First-principles data

Formula & System & Functional & Remark & Result \\
\hline
indium phosphide & P self-interstitial, charge +1, Cs symmetry, local vibrational mode: the 5th highest of 7 found about its light atoms, mostly of atoms other than the defect's P, in a phonon gap & r²SCAN & its lab check passed, but had no case like this & harmonic vibrational frequency 269 1/cm \\
an extra Y atom in hydrogenated amorphous silicon, with 10% H & charge +2, Fermi level at mid-gap, mean over cells' lowest sites & PBEsol on r2SCAN geometries & not checked against measurements; a learned potential made the glass; charge or spin leaves the guest in some cells; the glass settled further in some cells; this method may prefer other sites & solution energy relative to bulk Y -1.00 eV; solution energy relative to a free Y atom -5.61 eV \\
first intermediate in the aqueous cleavage of the Si-Si bond of SiH2(NH2)-SiH3 (a cluster model of silicon-rich nitride) by F⁻ & 3 further explicit waters, etchant at 1 mol/L, associative path; at this point: adduct & B3LYP-D4/C-PCM & - & Si(central)–Si(leaving) bond length 2.353 Å; new Si–F bond length 1.957 Å; angle θ between the newly formed bond and the bond to the leaving group (LG) 89 ° \\
clean wurtzite ZnO(10-10) & ordered monolayer of the thiol C12H10S (R-SH → RS* + H*, R = biphenyl-4-yl, H* on a surface anion), coverage 3.98 molecules nm⁻², 2 per surface cell & rev-vdW-DF2 & this kind of calculation missed its lab check & film thickness from the topmost atom of the uncoated substrate to the topmost atom of the monolayer, ignoring hydrogen 9.2 Å \\